DFT results

Compound	Case	Theory	Remark	Apparent barrier (transition state vs. separated reactants) [eV]	Reaction barrier from the adsorbed state [eV]	Change in transition-state energy due to the inhibitor (inhibited − uninhibited, most favorable site on each) [eV]
amorphous HfO2 film surface with an areal OH density of 6.7/nm²	reaction O-H* + MoO2Cl2 → O-MoO2Cl* + HCl at a full inhibitor layer of bis(dimethylamino)dimethylsilane (bound by SiMe2(NMe2)2 + H* → SiC4H12N* + C2H7N; 1.7 per nm²), 1.19 nm² supercell	rev-vdW-DF2//r2SCAN+rVV10	not checked against measurements; a structure isn't fully relaxed; from a constrained structure, not a true saddle; one patch of a glass that a learned potential made	-0.62	0.74	0.18